Calculated properties

gallium monophosphide, thin (110)-oriented layer, thickness of about 8 Å, with substitution of the outermost P by As
functional: DFT-LDA
computed electronic band gap: 0.91 eV

wolframite indium orthotantalate
functional: DFT-LDA
computed electronic band gap: 3.55 eV

GaSbSe₂Te in R3m, two-dimensional (2D) nanosheet, 2L
functional: r2SCAN+D3(BJ)
remark: doubtful: it includes the strain energy of another functional's geometry
cleavage energy: 0.37 J/m2

InAlO3 in C2/m
functional: DFT (PBE)
computed electronic band gap: 2.19 eV

Cd₃Se₂Te in P3m1
functional: r2SCAN0
computed width of the largest electronic gap close to EF: 1.960 eV
computed highest occupied to lowest unoccupied eigenvalue gap: 1.960 eV

WMoSe4 in C2/m, sheet, 2 layers
functional: PET-OMat-S+D3(BJ) (machine-learned potential)
cleavage energy: 0.57 J/m2

AsCo₂S₂Sb in P2₁
functional: MS2
remark: doubtful: it includes the strain energy of another functional's geometry
E_f: -0.52 eV per atom

ferroelectric sodium nitrite, (010)-oriented surface, 13.5 Å thick film
functional: DFT (r2SCAN)
VBM depth below vacuum: 6.59 eV

Al₂GaP₃ in Imm2, (010)-oriented surface, 17.4 Å thick film
functional: DFT (PBE)
remark: doubtful: it includes the strain energy of another functional's geometry
E_surf: 0.94 J/m2

rutile germanium(IV) oxide in P4₂/mnm, (100)-oriented surface, 4.4 Å thick film
functional: DFT (PBEsol)
VBM depth below vacuum: 8.61 eV

N₄Si₂Zr in P2₁/m
functional: DFT (r2SCAN)
remark: doubtful
mh* (harmonic average over directions): 1.518 mₑ

BiSbTe₃ in R3m, two-dimensional (2D) nanosheet, 2L
functional: optB86b-vdW
remark: doubtful
electron affinity χ: 4.49 eV